First-principles data

According to r²SCAN+U, NaCu₂O₃ (Cmmm) has a largest atomic magnetic moment of 0.36 Bohr magnetons, a spontaneous magnetization of 0.00 T, a magnitude of the spin polarization at the Fermi level of 0.00 % and a magnetic energy difference ΔE = E_other − EFM (lowest-energy other order) of -19.6 meV per magnetic atom.
According to r²SCAN+U, Fe₂₁Ga₇O₄₀ (C2) has a largest atomic magnetic moment of 3.94 Bohr magnetons, a spontaneous magnetization of 0.81 T and a magnetic energy difference ΔE = E_other − EFM (lowest-energy other order) of -156 meV per magnetic atom.
At the DFT (r2SCAN) level, LuIrO₄ (Cmmm) shows a largest atomic magnetic moment of 0.75 Bohr magnetons, a spontaneous magnetization of 0.00 T and a magnetic energy difference ΔE = E_other − EFM (lowest-energy other order) of -92 meV per magnetic atom.
According to DFT (r2SCAN), TlCuF₆ (Fm-3m) has a largest atomic magnetic moment of 1.19 Bohr magnetons, a spontaneous magnetization of 0.00 T and a magnetic energy difference ΔE = E_other − EFM (lowest-energy other order) of -90 meV per magnetic atom.